DFT results

Q: What does PET-OMat-S (machine-learned potential) give for TaNb3C4 (space group I4/mmm)?
A: The cell volume per atom is 11.4 Å³/atom.

Task: estimate the SCAN result for Hf2TiCN (space group R3m) (remark: doubtful: it includes the strain energy of another functional's geometry).
Answer: E_form -1.28 eV per atom

Task: estimate the PBEsol+SOC result for Co4Hf3V (space group Im-3m) (remark: doubtful: it includes the strain energy of another functional's geometry).
Answer: ΔH_mix relative to CoV (Pm-3m) and CoHf (Pm-3m) 38.79 meV/atom

Task: estimate the DFT-LDA result for K2TeS2 (space group Cmc21) (remark: doubtful: it includes the strain energy of another functional's geometry).
Answer: E_form -0.89 eV per atom